Simulation summary

compound & space group & functional & remark & result \\
\hline
LiGaSi2O6 clinopyroxene & C2/c, no. 15 & DFT-r2SCAN & - & gap slope with pressure 63.6 meV/GPa; calculated gap slope with log volume -7.96 eV; calculated least direct gap slope with log volume -8.07 eV; hydrostatic bulk modulus 125 GPa \\
C11H11N3O4 & P-1, no. 2 & r2SCAN+rVV10 & - & gap slope with pressure -27.4 meV/GPa; calculated gap slope with log volume 0.43 eV; calculated least direct gap slope with log volume 0.30 eV; hydrostatic bulk modulus 15.8 GPa \\
C12H7N3OS & Cc & r2SCAN+rVV10 & - & gap slope with pressure -93.9 meV/GPa; calculated gap slope with log volume 1.18 eV; calculated least direct gap slope with log volume 1.22 eV; hydrostatic bulk modulus 12.5 GPa \\
Ba3Y2MoO9 & P-3m1, no. 164 & DFT-r2SCAN & - & gap slope with pressure -1.3 meV/GPa; calculated gap slope with log volume 0.17 eV; calculated least direct gap slope with log volume 0.30 eV; hydrostatic bulk modulus 130 GPa \\
MgMnSc4S8 & R3m, no. 160 & DFT-r2SCAN & - & gap slope with pressure -41.7 meV/GPa; calculated gap slope with log volume 3.15 eV; calculated least direct gap slope with log volume 3.02 eV; log moment slope with log volume 0.05; hydrostatic bulk modulus 75.5 GPa \\
SrLaAuS3 & Cmcm, no. 63 & DFT-r2SCAN & - & gap slope with pressure 25.3 meV/GPa; calculated gap slope with log volume -1.31 eV; calculated least direct gap slope with log volume -1.31 eV; hydrostatic bulk modulus 51.7 GPa \\
RuGe2 & C2/m, no. 12 & DFT-r2SCAN & - & gap slope with pressure 6.7 meV/GPa; calculated gap slope with log volume -0.96 eV; calculated least direct gap slope with log volume -2.05 eV; hydrostatic bulk modulus 143 GPa \\
CuCd2(PO4)2 & P-1, no. 2 & DFT-r2SCAN & - & gap slope with pressure 8.5 meV/GPa; calculated gap slope with log volume -0.65 eV; calculated least direct gap slope with log volume -0.88 eV; log moment slope with log volume 0.07; hydrostatic bulk modulus 76.6 GPa \\
Rb2NaTiF6 & Immm, no. 71 & r2SCAN+U & - & gap slope with pressure -8.0 meV/GPa; calculated gap slope with log volume 0.37 eV; calculated least direct gap slope with log volume 0.36 eV; log moment slope with log volume 0.02; hydrostatic bulk modulus 46.7 GPa \\
Co3(P2O7)2 & P-1, no. 2 & r2SCAN+U & - & gap slope with pressure -70.3 meV/GPa; calculated gap slope with log volume 0.79 eV; calculated least direct gap slope with log volume 0.56 eV; log moment slope with log volume -0.02; hydrostatic bulk modulus 11.3 GPa \\
Li2(BH4)(NH2) & R-3, no. 148 & DFT-r2SCAN & - & gap slope with pressure 10.3 meV/GPa; calculated gap slope with log volume -0.14 eV; calculated least direct gap slope with log volume -0.08 eV; hydrostatic bulk modulus 14.1 GPa \\
Zn2FeSbO6 & R3 & r2SCAN+U & - & gap slope with pressure 10.6 meV/GPa; calculated gap slope with log volume -2.08 eV; calculated least direct gap slope with log volume -2.08 eV; log moment slope with log volume 0.02; hydrostatic bulk modulus 197 GPa \\
C2H14CuF8N2O4V2 & P-1 & r2SCAN+U+rVV10 & - & gap slope with pressure 22.4 meV/GPa; calculated gap slope with log volume -0.83 eV; calculated least direct gap slope with log volume -0.87 eV; log moment slope with log volume 0.05; hydrostatic bulk modulus 37.1 GPa \\
Tb6IrI10 & P-1, no. 2 & r2SCAN+rVV10 & 4f levels left out; 4f moments left out & gap slope with pressure -48.3 meV/GPa; calculated gap slope with log volume 1.03 eV; calculated least direct gap slope with log volume 0.72 eV; log moment slope with log volume 0.30; hydrostatic bulk modulus 21.4 GPa \\